Simulation summary

interstitial oxygen near the interface between amorphous HfO₂ and the underlying amorphous InGaZn₄O₇, interface 1, depth 2.4 Å into a-HfO₂, CN(Hf) = 3 and CN(O) = 1 for charge +2, CN(Hf) = 4 for charge -2 | HSE (remark: one site in one model; a metastable level; includes a wider rearrangement of the stack; the defect moves or rebonds away from this site; not converged with the cell's size; this method missed its lab check) | transition level above valence band of amorphous InGaZn4O7 (-1/-2): 1.32 eV | transition level below conduction band of amorphous InGaZn4O7 (-1/-2): 1.16 eV | transition level above valence band of amorphous HfO2 (-1/-2): 1.13 eV | transition level below conduction band of amorphous HfO2 (-1/-2): 4.42 eV
interstitial carbon near the interface between amorphous Al₂O₃ and the underlying amorphous InGaZn₄O₇, 3.5 Å into the amorphous InGaZn4O7 from interface 2, bonded to 3 O at charge +4, bonded to 1 In + 2 O at charge +2 | HSE (remark: one site in one model; one charge is only metastable; the glass itself may hold the carrier; includes a wider rearrangement of the stack; not converged with the cell's size; this method missed its lab check) | transition level above valence band of amorphous InGaZn4O7 (+4/+3): 3.12 eV | transition level below conduction band of amorphous InGaZn4O7 (+4/+3): -0.65 eV | transition level above valence band of amorphous Al2O3 (+4/+3): 3.32 eV | transition level below conduction band of amorphous Al2O3 (+4/+3): 2.12 eV